{"formula": "Fr2TlYCl6", "sg": "#225", "xc": "r2SCAN+rVV10", "ΔHf [eV per atom]": -2.3}
{"formula": "Sr3Cu2O4Cl2", "sg": "#139", "xc": "DFT (r2SCAN)", "ΔHf [eV per atom]": -2.2}
{"formula": "Rb4AgAuAs2", "sg": "#12", "xc": "r2SCAN+rVV10", "ΔHf [eV per atom]": -0.5}
{"formula": "Cs3AgSe", "sg": "#11", "xc": "r2SCAN+rVV10", "ΔHf [eV per atom]": -0.7}
{"formula": "YWFe6Co5", "sg": "#44", "xc": "DFT (r2SCAN)", "ΔHf [eV per atom]": 0.0}
{"formula": "LaMg4", "sg": "#87", "xc": "DFT (r2SCAN)", "ΔHf [eV per atom]": -0.1}
{"formula": "MgPdCu4", "sg": "#216", "xc": "DFT (r2SCAN)", "ΔHf [eV per atom]": -0.2}
{"formula": "Ni3Rh3Ga", "sg": "#148", "xc": "DFT (r2SCAN)", "ΔHf [eV per atom]": -0.1}